Calculated properties

When an O atom (bonded to 1 Ga and 3 Zn; 3.07 Å from the defect) at an O vacancy holding one H (charge +1; as H on metal; the missing O was bonded to 1 Ga and 2 Zn; nearest metals Ga at 1.6 Å, Zn at 2.0 Å, Zn at 2.1 Å, Zn at 3.4 Å and Ga at 3.6 Å) in low-density a-InGaZnO$_4$ (ρ = 5.24 g/cm³) is calculated with LAK on r²SCAN geometries (remark: such values missed their lab check; a learned potential made the glass), the nuclear quadrupole coupling constant C_Q of ¹⁷O is -1.56 MHz.